tetragonal AgAlGeO4 [I-4], (001)-plane biaxial strain: +2.4% by DFT-r2SCAN => E_strain 4.109 meV per atom, mean biaxial stress (tension positive) 1.976 GPa
Cd6S2SeTe3 [P3m1], -0.8% biaxial strain in the (10-10) plane by PET-MAD-S 1.6+D3(BJ) (machine-learned potential) => E_strain 0.765 meV per atom, mean biaxial stress (tension positive) -0.510 GPa